Calculated properties

At the PBEsol level, cubic Hg₃K₂Te₄ [P-43m] (at 1 GPa) (remark: doubtful) shows a mean atomic volume of 37.4 A^3/atom.